Simulation summary

At the r²SCAN level, VAlSr$_2$O$_6$ (Fm$\bar{3}$m) shows a formation energy per atom of -3.12 eV atom⁻¹.

At the r²SCAN level, smithsonite (ZnCO$_3$) (R$\bar{3}$c) shows a formation energy per atom of -1.60 eV atom⁻¹. As measured, ZnCO3 (R-3c) has a formation enthalpy of -817 kJ/mol (smithsonite, 298.15 K).

According to PBEsol, Ta4Rh3 (P6/mmm) has a formation energy per atom of -0.39 eV atom⁻¹.

According to WC, Zn$_2$Mg$_2$S$_3$Se (P3m1) has a formation energy per atom of -1.07 eV atom⁻¹.

At the r²SCAN level, YTiPtPd (F-43m) shows a formation energy per atom of -0.77 eV atom⁻¹.

At the BEEF-vdW level, LiNaRb$_2$Br$_4$ (P4mm) shows a formation energy per atom of -1.82 eV atom⁻¹.

At the OFR2 level, PdInAu$_2$Sb$_2$ (R3m) shows a formation energy per atom of -0.07 eV atom⁻¹.

At the SOGGA level, Fe$_3$Ti$_2$S$_4$ (Cm) shows a formation energy per atom of -0.82 eV atom⁻¹.

At the SG4 level, AlInPt$_2$Ag$_4$ (P$\bar{6}$m2) shows a formation energy per atom of -0.16 eV atom⁻¹.

At the LDA level, ScLiS$_2$ (P$\bar{3}$m1) shows a formation energy per atom of -2.08 eV atom⁻¹.

According to PBEsol, Zr$_2$O (P$\bar{3}$1m) has a formation energy per atom of -1.93 eV atom⁻¹.

At the SevenNet-l3i5 (machine-learned potential) level, Rh$_2$BaSb$_2$ (I4/mmm) (remark: doubtful: it relaxed to a cell whose proportions differ from the given one's by over 8%) shows a formation energy per atom of -0.73 eV atom⁻¹.

At the HSE06 level, Zr$_3$Sc (Pmm2) (remark: doubtful: it includes the strain energy of another functional's geometry) shows a formation energy per atom of -0.03 eV atom⁻¹.

According to MACE-MPA-0 (machine-learned potential), Ga$_2$TiMg$_5$ (C222) has a formation energy per atom of -0.04 eV atom⁻¹.

According to r2SCAN+D4, Al$_4$S$_4$IClBr$_2$ (P1) (remark: doubtful: it includes the strain energy of another functional's geometry) has a formation energy per atom of -1.35 eV atom⁻¹.

According to PBEsol, SnPb$_3$Te$_4$ (Cmmm) has a formation energy per atom of -0.35 eV atom⁻¹.

At the PBEsol level, InKF$_2$Cl$_2$ (P4/mmm) shows a formation energy per atom of -2.06 eV atom⁻¹.

At the HSE06 level, Ga$_3$Ba$_2$Si (P$\bar{6}$m2) shows a formation energy per atom of -0.50 eV atom⁻¹.

According to r²SCAN, AuAgS4 (P2/c) has a formation energy per atom of -0.09 eV atom⁻¹.

According to AM05, FeMoCr$_2$ (R$\bar{3}$m) (remark: doubtful: it includes the strain energy of another functional's geometry) has a formation energy per atom of 0.15 eV atom⁻¹.

According to r²SCAN, Zn$_4$Mg$_2$S$_5$Se (P3m1) has a formation energy per atom of -1.18 eV atom⁻¹.

According to SOGGA, Sn$_2$HgNiY (I$\bar{4}$m2) has a formation energy per atom of -0.27 eV atom⁻¹.

At the WC level, ordered Zr$_2$In$_{0.5}$Al$_{0.5}$ (P$\bar{6}$m2) (remark: doubtful: it includes the strain energy of another functional's geometry) shows a formation energy per atom of -0.32 eV atom⁻¹.

At the HSE06 level, IrRu (P3m1) (remark: doubtful: it includes the strain energy of another functional's geometry) shows a formation energy per atom of 0.02 eV atom⁻¹.